When Au2GeS3 in Fdd2 is calculated with DFT-LDA (remark: doubtful: it includes the strain energy of another functional's geometry), the energy relative to the Cc structure is -26.62 meV/atom.